Co₂W [#63]
functional: RPA@r2SCAN
formation energy: 0.14 eV/atom